## 4H-silicon carbide in No. 186, Si-site Be adjacent to C-site F, 4H polytype, charge 0, spin 1/2, on the hexagonal site of Si and the quasi-cubic site of C, about C1 symmetry
r2SCAN on HSE06 geometries results
remark: this charge is never the stable one
net unpaired spin on all beryllium atoms combined: 0.02 electrons
net unpaired spin on all carbon atoms combined: 0.19 electrons
net unpaired spin on all fluorine atoms combined: 0.11 electrons
net unpaired spin on all silicon atoms combined: 0.68 electrons